{"formula": "InAlPSb", "sg": "No. 25", "xc": "DFT-PBEsol", "lattice parameter a [Å]": 4.205, "b [Å]": 4.272, "lattice constant c [Å]": 6.007}
{"formula": "In2Ga2AlAs5", "sg": "No. 8", "xc": "TPSS", "remark": "doubtful: it includes the strain energy of another functional's geometry", "E_form [eV/atom]": -0.3}